compound	symmetry	case	functional	remark	result
radium yttrium osmium oxide Ra2YOsO6	Fm-3m	K_Ra, 1 in 8	HSE06 hybrid DFT	not the ground state	calculated widest gap near the Fermi level 1.328 eV; calculated gap between filled and empty levels 0.000 eV; net spin moment of the cell 11 μB; largest spin moment on one atom 2.006 μB
cesium copper tin fluoride Cs2Cu3SnF12	R-3m	neutral v_Cs, 36-atom cell	PBEsol+D3(BJ)	not the ground state; doubtful: the moment doesn't fit the electron count, so bands are partly filled on this k-mesh	net spin moment of the cell 3.921 μB; largest spin moment on one atom 0.486 μB
ordered Si0.5Ge0.1Sn0.4	I-4m2	Al_Si (site 3 of 3), 1 in 15	PET-MAD-S 1.6 (machine-learned potential)	-	substitution energy 0.00 eV
Ca2Zn3 intermetallic	P4/mbm	(100) surface plane, 14.1 Å film	DFT (PBEsol)	-	work function 2.73 eV